Ag₂BaS₂(0001) (P-3m1) with a Ni₃P(110) (I-4) overlayer by r²SCAN+rVV10 -> shortest distance across the interface 2.37 angstrom, interface dipole barrier 0.544 eV
Th₂N₂Te(103) (I4/mmm)/BaTi₂O₅(10-1) (C2) heterostructure by r²SCAN+rVV10 with HSE06 band edges -> valence-band edge of Th₂N₂Te above that of BaTi₂O₅ 2.86 eV, conduction-band edge of Th₂N₂Te above that of BaTi₂O₅ 1.34 eV
ZrNi₂Si₃ (space group I4/mmm, tetragonal) by r2SCAN -> atomic volume 13.9 A^3/atom
As(0001)/monolayer WS₂ by r²SCAN+rVV10 with HSE06 band edges (remark: this method failed a lab check: a barrier's change between two contacts, against spectra) -> electron injection barrier 0.614 eV, hole injection barrier 1.45 eV
Hf₂Ge(211) (I4/mcm) with a Sn(110) (I4₁/amd) overlayer, fit 3 by r²SCAN+rVV10 -> interfacial work of separation 2.30 J/m^2, shortest distance across the interface 2.78 angstrom, contact potential difference 0.292 eV
SiGe(110) (F-43m)/IrP₃(110) (Im-3) heterostructure by r²SCAN+rVV10 with HSE06 band edges -> valence-band edge of SiGe above that of IrP₃ -0.796 eV, conduction-band edge of SiGe above that of IrP₃ -0.484 eV
SrTiO₃(110) (Pm-3m) with an YSF(10-10) (P6₃/mmc) overlayer by r²SCAN+rVV10 -> interfacial work of separation 1.02 J/m^2, shortest distance across the interface 1.91 angstrom, interface dipole barrier 1.79 eV
PbO/ZrSeS bilayer by HSE06 with r²SCAN's spin-orbit shift -> calculated bandgap of ZrSeS 1.38 eV, calculated bandgap of PbO 3.56 eV